DFT results

Calculations on Li4CuNCl2(010) in Immm (14.7 Å film) with PET-MAD-S 1.6+D3(BJ) (machine-learned potential) yield a surface energy σ of 0.53 J/m².